Computed values

When an ordered alloy formed by replacing 1 out of every 6 Al atoms with Y in aluminum nitride [P6$_3$mc] (wurtzite structure, neutral Al5YN6 cell of symmetry P31m, in shear on (10-10) along [-12-10], other stresses relaxed) is calculated with DFT-PBEsol, the true shear stress (at 1.4% shear strain) is 1.20 GPa, the true shear stress (at 3.5% shear strain) is 2.96 GPa, the true shear stress (at 7% shear strain) is 5.75 GPa, the true shear stress (at 10.5% shear strain) is 8.20 GPa, the true shear stress (at 14% shear strain) is 10.2 GPa and the true shear stress (at 17.5% shear strain) is 11.7 GPa.
When an ordered alloy formed by replacing 1 out of every 8 Ga atoms with Be in gallium arsenide [F$\bar{4}$3m] (neutral Ga7BeAs8 cell of symmetry F-43m, in shear on (111) along [11-2], other stresses relaxed) is calculated with RPBE, the true shear stress (at 21% shear strain) is 4.45 GPa, the true shear stress (at 24.5% shear strain) is 4.85 GPa, the true shear stress (at 28% shear strain) is 5.16 GPa, the true shear stress (at 31.5% shear strain) is 5.38 GPa, the true shear stress (at 35% shear strain) is 5.51 GPa and the true shear stress (at 38.5% shear strain) is 5.50 GPa.
When indium phosphide [F$\bar{4}$3m] (in shear on (110) along [1-10], other stresses relaxed) is calculated with RPBE, the true shear stress (at 42% shear strain) is 5.32 GPa, the true shear stress (at 45.5% shear strain) is 5.31 GPa, the true shear stress (at 49% shear strain) is 5.24 GPa and the true shear stress (at 52.5% shear strain) is 4.96 GPa.
We ran RPBE on an ordered alloy formed by replacing 1 out of every 16 Si atoms with Zn in silicon [Fd$\bar{3}$m] (neutral Si15Zn cell of symmetry F-43m, in shear on (111) along [11-2], other stresses relaxed) and found that its true shear stress (at 1.4% shear strain) is 0.44 GPa, its true shear stress (at 3.5% shear strain) is 1.08 GPa, its true shear stress (at 7% shear strain) is 2.19 GPa, its true shear stress (at 10.5% shear strain) is 3.31 GPa, its true shear stress (at 14% shear strain) is 4.39 GPa and its true shear stress (at 17.5% shear strain) is 5.27 GPa.